r2SCAN gives a Sn dopant on a Ta site (Sn_Ta) in rhombohedral TaK3SeTe3 (R3m) (site fraction 1/4) a lattice constant a of 12.12 Å, a lattice constant c of 7.128 Å, a mean distance from the doped site to its 4 nearest neighbours of 2.727 Å and a change in volume per atom of -0.738 %.
r2SCAN+SOC predicts that Ta substituting for Nb in Nb3Mo4 (R-3) (1 in 12) has a density of states within about 0.4 eV of the Fermi level of 0.595 states/eV per atom.
PBEsol predicts that tetragonal PbHgTe2 (P4/mmm) has a volume of 30 Å³ per atom.
r2SCAN+rVV10 gives the (100) surface of KLiS (P4/nmm) (8.5 Å film) an ionization potential of 4.1 eV.
r2SCAN predicts that a (0001)-oriented rhombohedral In8AuPd6 surface (R-3) (11.0 Å thick layer) has a surface energy of 0.9 J/m².
rev-vdW-DF2 predicts that the (001) surface of Hf2TaNbGe2 (Immm) (14.7 Å film) has a work function of 3.5 eV.
MS-PBEl predicts that Ba2SrCa (Cm) has a density of states within about 0.4 eV of the Fermi level of 1.394 states/eV per atom.
r2SCAN gives a (1 1 1)-oriented antifluorite K2Po surface (9.6 Å thick layer) an ionization potential of 3.6 eV.
r2SCAN gives a neutral Zr antisite on the Pt site (Zr_Pt) (next to 4 Pt, 7 Zn and 1 Zr) in monoclinic Zn5Pt6Zr (C2/m) (supercell size: 36 atoms, reference: pure elements) a defect formation energy of 1.0 eV.
HSE06 predicts that Ga3AlP2Sb2 (C2) has a calculated widest gap near the Fermi level of 1.614 eV and a calculated gap between filled and empty levels of 1.614 eV.
MS0 gives monoclinic Al6Fe4ReMn (C2/m) a density of states within about 0.4 eV of the Fermi level of 0.541 states/eV per atom, a spin polarisation near the Fermi level of -15.65 % and a largest spin moment on one atom of 2.727 μB.
PET-OMat-S (machine-learned potential) predicts that tetragonal ZrHf4C5 (I4/mmm) (remark: without LO-TO splitting) has a top optical phonon of 600 cm⁻¹.
OFR2 gives a (0 1 0)-oriented monoclinic Al5Cu4Co surface (C2/m) (8.0 Å thick layer) a work function of 4.7 eV.
PBEsol predicts that orthorhombic WS2O (Cmme) has a volume of 23 Å³ per atom.
r2SCAN+rVV10 gives a neutral Mo vacancy in Mo3Ni2N (P4132) (24-atom cell) a density of states within about 0.4 eV of the Fermi level of 0.757 states/eV per atom.
WC predicts that Sb substituting for Te (site 2 of 3) in Mg2Cd3Se2Te3 (Cm) (1 in 9) (remark: doubtful: it includes the strain energy of another functional's geometry) has a substitution energy of 1.7 eV.